Simulation summary

BaSr2O3 [P-3m1]
functional: r²SCAN
compression modulus: 86 GPa